First-principles data

Within DFT (r2SCAN), an O atom (neighbours In at 2.06 Å (which has 6 O), In at 2.14 Å (5 O), In at 2.16 Å (6 O), In at 2.42 Å (6 O)) in amorphous InGaZnO₄ with a low mass density of 5.53 g cm⁻³ (defect-free, melt-quenched sample 4) (remark: not checked against measurements; a learned potential made the glass) is found to have an O 1s binding energy shift in the initial-state approximation, relative to the O mean in the pristine film of -0.07 eV.